Simulation summary

Calculations on gaseous CF2ICF2I (name: tetrafluoro-1,2-diiodoethane) with binary-encounter-Bethe (BEB) theory on G0W0 levels//ωB97X-D3(BJ) (remark: not checked against measurements) yield a total electron-impact ionization cross section at 12 eV of 0.947 Å², a total electron-impact ionization cross section at 15 eV of 3.08 Å², a total electron-impact ionization cross section at 20 eV of 6.43 Å², a total electron-impact ionization cross section at 30 eV of 11.6 Å², a total electron-impact ionization cross section at 50 eV of 16.0 Å² and a total electron-impact ionization cross section at 70 eV of 17.1 Å².

With binary-encounter-Bethe (BEB) theory on G0W0 levels//ωB97X-D3(BJ), we obtain for gaseous As(CF3) (name: (trifluoromethyl)arsenic) (remark: not checked against measurements) a total electron-impact ionization cross section at 12 eV of 0.340 Å², a total electron-impact ionization cross section at 15 eV of 1.03 Å², a total electron-impact ionization cross section at 20 eV of 2.40 Å², a total electron-impact ionization cross section at 30 eV of 5.00 Å², a total electron-impact ionization cross section at 50 eV of 7.46 Å² and a total electron-impact ionization cross section at 70 eV of 8.30 Å².

With binary-encounter-Bethe (BEB) theory on G0W0 levels//ωB97X-D3(BJ), we obtain for gaseous SiFCl2Br (name: bromodichlorofluorosilane) (remark: not checked against measurements) a total electron-impact ionization cross section at 12 eV of 0.0682 Å², a total electron-impact ionization cross section at 15 eV of 1.45 Å², a total electron-impact ionization cross section at 20 eV of 4.60 Å², a total electron-impact ionization cross section at 30 eV of 9.12 Å², a total electron-impact ionization cross section at 50 eV of 12.8 Å² and a total electron-impact ionization cross section at 70 eV of 13.6 Å².

Calculations on gaseous AsCl2(OiPr) (name: dichloro(isopropoxy)arsine) with binary-encounter-Bethe (BEB) theory on Hartree-Fock orbitals with an ωB97M-V threshold (remark: not checked against measurements) yield a total electron-impact ionization cross section at 12 eV of 0.202 Å², a total electron-impact ionization cross section at 15 eV of 1.63 Å², a total electron-impact ionization cross section at 20 eV of 5.71 Å², a total electron-impact ionization cross section at 30 eV of 11.7 Å², a total electron-impact ionization cross section at 50 eV of 16.9 Å² and a total electron-impact ionization cross section at 70 eV of 18.1 Å².

With binary-encounter-Bethe (BEB) theory on G0W0 levels//ωB97X-D3(BJ), we obtain for gaseous HfCl4(OMe2) (name: tetrachloro(dimethyl ether)hafnium) (remark: not checked against measurements) a total electron-impact ionization cross section at 12 eV of 0.248 Å², a total electron-impact ionization cross section at 15 eV of 3.35 Å², a total electron-impact ionization cross section at 20 eV of 9.31 Å², a total electron-impact ionization cross section at 30 eV of 17.5 Å², a total electron-impact ionization cross section at 50 eV of 24.0 Å² and a total electron-impact ionization cross section at 70 eV of 25.3 Å².

With binary-encounter-Bethe (BEB) theory on G0W0 levels//ωB97X-D3(BJ), we obtain for gaseous NHBr (name: bromohydridonitrogen) (remark: not checked against measurements) a total electron-impact ionization cross section at 12 eV of 0.230 Å², a total electron-impact ionization cross section at 15 eV of 1.03 Å², a total electron-impact ionization cross section at 20 eV of 2.52 Å², a total electron-impact ionization cross section at 30 eV of 4.48 Å², a total electron-impact ionization cross section at 50 eV of 6.05 Å² and a total electron-impact ionization cross section at 70 eV of 6.33 Å².

With binary-encounter-Bethe (BEB) theory on G0W0 levels//ωB97X-D3(BJ), we obtain for gaseous RuO2H2 (name: dihydridodioxoruthenium) (remark: not checked against measurements) a total electron-impact ionization cross section at 12 eV of 0.0626 Å², a total electron-impact ionization cross section at 15 eV of 0.716 Å², a total electron-impact ionization cross section at 20 eV of 2.58 Å², a total electron-impact ionization cross section at 30 eV of 5.26 Å², a total electron-impact ionization cross section at 50 eV of 7.67 Å² and a total electron-impact ionization cross section at 70 eV of 8.43 Å².

Calculations on gaseous SnOCl2 (name: dichlorooxotin) with binary-encounter-Bethe (BEB) theory on G0W0 levels//ωB97X-D3(BJ) (remark: not checked against measurements) yield a total electron-impact ionization cross section at 12 eV of 0.206 Å², a total electron-impact ionization cross section at 15 eV of 1.54 Å², a total electron-impact ionization cross section at 20 eV of 4.42 Å², a total electron-impact ionization cross section at 30 eV of 8.21 Å², a total electron-impact ionization cross section at 50 eV of 11.2 Å² and a total electron-impact ionization cross section at 70 eV of 11.8 Å².

With binary-encounter-Bethe (BEB) theory on G0W0 levels//ωB97X-D3(BJ), we obtain for gaseous TaO2Br (name: bromodioxotantalum) (remark: not checked against measurements) a total electron-impact ionization cross section at 12 eV of 0.219 Å², a total electron-impact ionization cross section at 15 eV of 1.82 Å², a total electron-impact ionization cross section at 20 eV of 4.58 Å², a total electron-impact ionization cross section at 30 eV of 8.08 Å², a total electron-impact ionization cross section at 50 eV of 11.0 Å² and a total electron-impact ionization cross section at 70 eV of 11.7 Å².

With binary-encounter-Bethe (BEB) theory on G0W0 levels//ωB97X-D3(BJ), we obtain for gaseous TaO(OH)3 (name: trihydroxooxotantalum) (remark: not checked against measurements) a total electron-impact ionization cross section at 12 eV of 0.0202 Å², a total electron-impact ionization cross section at 15 eV of 1.18 Å², a total electron-impact ionization cross section at 20 eV of 3.59 Å², a total electron-impact ionization cross section at 30 eV of 7.17 Å², a total electron-impact ionization cross section at 50 eV of 10.6 Å² and a total electron-impact ionization cross section at 70 eV of 11.7 Å².

Calculations on gaseous CoOBr (name: bromooxocobalt) with binary-encounter-Bethe (BEB) theory on Hartree-Fock orbitals with an ωB97M-V threshold (remark: not checked against measurements; its ionization threshold is unsure) yield a total electron-impact ionization cross section at 12 eV of 0.367 Å².

Calculations on gaseous GaOCl (name: chlorooxogallium) with binary-encounter-Bethe (BEB) theory on G0W0 levels//ωB97X-D3(BJ) (remark: not checked against measurements) yield a total electron-impact ionization cross section at 12 eV of 0.225 Å², a total electron-impact ionization cross section at 15 eV of 1.07 Å², a total electron-impact ionization cross section at 20 eV of 2.84 Å², a total electron-impact ionization cross section at 30 eV of 5.17 Å², a total electron-impact ionization cross section at 50 eV of 7.27 Å² and a total electron-impact ionization cross section at 70 eV of 7.83 Å².